With PET-MAD-S 1.6+D3(BJ) (machine-learned potential), we obtain for Al$_2$BP$_2$As [P3m1, trigonal] (remark: without LO-TO splitting) a top optical phonon of 697 cm⁻¹.